Calculations on HgCd₂BeTe₄ [I-42m] with PBEsol, with HSE06's band energies yield an acoustic phonons' share of the holes' resistance, to the nearest 5% of 5 %, a momentum relaxation time of holes of 34 fs, a hole mobility along c, where the crystal is tetragonal, trigonal or hexagonal of 110 cm²/(V s), a hole mobility from full matrix elements, along the best axis of 110 cm²/(V s), a size of the Seebeck coefficient with 10¹⁸ holes per cm³, by that model of 430 μV/K and a holes' density-of-states mass on HSE06's bands of 0.53 mₑ. Calculations on ordered W₀.₅Mo₀.₅TeSe [P-6m2] (carriers: holes) with PBEsol, with HSE06's band energies yield an acoustic phonons' share of the holes' resistance, to the nearest 5% of 30 % and a holes' density-of-states mass on HSE06's bands of 3.08 mₑ.